perovskite potassium trifluoronickelate; r2SCAN+rVV10; density: 4.09 g/cc; E_coh: 4.38 eV/atom; vs measured: density 3.99 g/cm³ (perovskite)